crystal; symmetry; system; method; remark; result
TaNbMoCr; F-43m; (110) surface, 6.6 Å film; DFT-HSE06; -; "density of states within about 0.2 eV of the Fermi level 0.626 states/eV per atom; spin polarisation near the Fermi level -11.46 %; largest spin moment on one atom 3.771 μB"
CuPd6AuSn4; P-3m1; Mg substituting for Au, 1 in 4; DFT-r2SCAN; -; "lattice constant a 4.558 Å; lattice constant c 11.27 Å; mean distance from the doped site to its 14 nearest neighbours 2.957 Å; change in volume per atom 0.165 %"
CrRh₅; P6̄2m, no. 189; (101̄0) slab, 8.0 Å thick; DFT-HSE06; -; density of states within about 0.2 eV of the Fermi level 0.783 states/eV per atom
PdPtNi2SiGe; P21/m; -; N12; doubtful: it includes the strain energy of another functional's geometry; energy of mixing from PdPtNi2Ge2 and PdPtNi2Si2 in the P21/m structure 5.418 meV/atom